First-principles data

When AgCuTlInSe4 [I-4] is calculated with BEEF-vdW, the lowest optical phonon at the zone centre (negative if imaginary) is 34.70 cm⁻¹. When MnMoF6 [R-3] is calculated with PBEsol, the lowest optical phonon at the zone centre (negative if imaginary) is 90.98 cm⁻¹. We ran r²SCAN on Zr2PdBi3 [P-4m2] (on the lattice of Zr2PdSb3) and found that its lowest optical phonon at the zone centre (negative if imaginary) is 57.06 cm⁻¹. We ran r²SCAN on Ta3Te4 [P63/m] and found that its lowest optical phonon at the zone centre (negative if imaginary) is 46.79 cm⁻¹.